First-principles data

rSCAN predicts that ordered Mo0.75W0.25Si2 (Immm) has an electronic density of states near the Fermi level (within about 0.4 eV) of 0.101 states/eV per atom.

r²SCAN predicts that Pt4SiGe3 (Pm) has an electronic density of states near the Fermi level (within about 0.4 eV) of 0.250 states/eV per atom.

r²SCAN predicts that PtBaP (P213) has an electronic density of states near the Fermi level (within about 0.4 eV) of 0.369 states/eV per atom.

GGA-PBE gives NiTa3Si4 (Pm) an electronic density of states near the Fermi level (within about 0.4 eV) of 0.427 states/eV per atom.

GGA-PBEsol predicts that the Nb(Zr) defect in ZrHfN (Pmn21) (site fraction 1/8) has an electronic density of states near the Fermi level (within about 0.4 eV) of 0.449 states/eV per atom.

LDA predicts that the Li(i)[0] defect in Ga3PAsSb (P3m1) (calculated in a cell of 24 atoms) has an electronic density of states near the Fermi level (within about 0.4 eV) of 0.150 states/eV per atom.

PBE+D3(BJ) predicts that the H(i)[0] defect in ordered NbS1.5Te0.5 (Pmn21) (calculated in a cell of 24 atoms) has an electronic density of states near the Fermi level (within about 0.4 eV) of 0.585 states/eV per atom.

GGA-PBEsol predicts that the Al(In) defect in SnIn (Pm-3m) (site fraction 1/16) (remark: doubtful) has an electronic density of states near the Fermi level (within about 0.4 eV) of 0.430 states/eV per atom.

r2SCAN+rVV10 gives Bi substituting for Mo in a sheet of WMoTe4 (1 in 6) an electronic density of states near the Fermi level (within about 0.4 eV) of 0.291 states/eV per atom.

PBE+D3(BJ) gives a neutral Se vacancy in NbMoS2Se2 (P-6m2) (24-atom cell) (remark: doubtful) an electronic density of states near the Fermi level (within about 0.4 eV) of 0.468 states/eV per atom.

vdW-DF-cx gives the Te(Pt)[0] defect in 1T-PtTe2 (calculated in a cell of 27 atoms) an electronic density of states near the Fermi level (within about 0.4 eV) of 0.433 states/eV per atom.

LAK predicts that BaSrZrNbO6 (F-43m) (remark: doubtful) has an electronic density of states near the Fermi level (within about 0.4 eV) of 0.206 states/eV per atom.

AM05 gives hexagonal WN (P-6m2) an electronic density of states near the Fermi level (within about 0.4 eV) of 0.525 states/eV per atom.

SCAN predicts that O substituting for N (next to 3 Hf, 2 Ti and 1 Zr) in Hf2ZrTiN4 (P2/m) (12.5% O) has an electronic density of states near the Fermi level (within about 0.4 eV) of 0.311 states/eV per atom.

LDA gives the Bi(Sn) defect (next to 4 S and 2 Te) in ordered SnS1.5Te0.5 (Ima2) (12.5% Bi-doped) an electronic density of states near the Fermi level (within about 0.4 eV) of 0.237 states/eV per atom.

GGA-PBEsol gives Ni2Ti2SiGe (Pmn21) an electronic density of states near the Fermi level (within about 0.4 eV) of 0.569 states/eV per atom.

PBE+D3 gives the Cd(Ag) defect in CuAgLa2Si2 (P-6m2) (site fraction 1/4) an electronic density of states near the Fermi level (within about 0.4 eV) of 0.668 states/eV per atom.

GGA-PBEsol predicts that NiPdGeSi (Pmc21) has an electronic density of states near the Fermi level (within about 0.4 eV) of 0.287 states/eV per atom.

GGA-PBEsol predicts that Si2C (Pm) (remark: doubtful) has an electronic density of states near the Fermi level (within about 0.4 eV) of 0.181 states/eV per atom.

r²SCAN gives the V(Ti)[0] defect in TiHf2C3 (P-3m1) (calculated in a cell of 24 atoms) an electronic density of states near the Fermi level (within about 0.4 eV) of 0.267 states/eV per atom.

GGA-PBEsol predicts that a neutral Pd vacancy (next to 3 Ag, 3 Pd and 5 Sn) in Pd2AgSn2 (P3m1) (30-atom cell) has an electronic density of states near the Fermi level (within about 0.4 eV) of 0.341 states/eV per atom.

GGA-PBE gives ordered ZrGe0.5Si1.5 (C2) an electronic density of states near the Fermi level (within about 0.4 eV) of 0.337 states/eV per atom.

LAK gives the Cd(In) defect in CuAl2-type In2Ag (25% Cd-doped) an electronic density of states near the Fermi level (within about 0.4 eV) of 0.397 states/eV per atom.

r²SCAN gives Ga substituting for Si in WSiC2 (P63mc) (1 in 8) an electronic density of states near the Fermi level (within about 0.4 eV) of 0.347 states/eV per atom.

r²SCAN predicts that V3CN2 (P-3m1) has an electronic density of states near the Fermi level (within about 0.4 eV) of 0.712 states/eV per atom.

LDA predicts that TiTa (Pm-3m) has an electronic density of states near the Fermi level (within about 0.4 eV) of 1.825 states/eV per atom.

SCAN predicts that CrTi3N4 (P4/mmm) has an electronic density of states near the Fermi level (within about 0.4 eV) of 0.531 states/eV per atom, a spin polarisation near the Fermi level of -3.30 % and a highest spin magnetic moment among all atomic sites of 0.361 Bohr magnetons.

GGA-PBEsol gives the In(Cu) defect in infinite-layer CuCaO2 (site fraction 1/8) an electronic density of states near the Fermi level (within about 0.4 eV) of 0.151 states/eV per atom.

GGA-PBEsol predicts that Hg substituting for In in Ag3In2Sn (P4/mmm) (1 in 8) has an electronic density of states near the Fermi level (within about 0.4 eV) of 0.339 states/eV per atom.

GGA-PBE predicts that the Zr(Hf) defect in NbHfCN (R3m) (7.69% Zr-doped) has an electronic density of states near the Fermi level (within about 0.4 eV) of 0.326 states/eV per atom.

GGA-PBE predicts that Al substituting for Ga in PtHg2GaPb2 (R-3m) (1 in 4) has an electronic density of states near the Fermi level (within about 0.4 eV) of 0.372 states/eV per atom.

LDA predicts that W substituting for Hf (next to 2 C and 4 N) in Hf3C2N (I4/mmm) (1 in 15) has an electronic density of states near the Fermi level (within about 0.4 eV) of 0.205 states/eV per atom.